First-principles data

DFT-PBE gives rhodium(III) oxide [R3̄c] a me* of 2.74 mₑ.
vdW-DF-cx predicts that calcium peroxide [I4/mmm] has a me* of 1.51 mₑ.
optB88-vdW gives MgVAsO6 [Cm] (at 1.5 GPa) a me* of 1.30 mₑ.
DFT-PBE gives SnSi7C8 [Pm] (+4.5% shear strain between [010] and [001]) a me* of 0.36 mₑ.
DFT-PBEsol predicts that HfSiC₂ [P6₃mc] has a me* of 0.48 mₑ.
DFT-PBE gives Mg₃B₂Se₆ [Pnnm] a me* of 0.63 mₑ.
r²SCAN+rVV10 gives ZB indium phosphide (under uniaxial strain of +2% in the [111] direction) a me* of 0.07 mₑ. When unstrained InP (F-43m) is measured, the electron mass is 0.077 m_e (at Γ).
DFT (r2SCAN) predicts that Al₇P₃As₂Sb₂ [R3m] has a me* of 0.35 mₑ.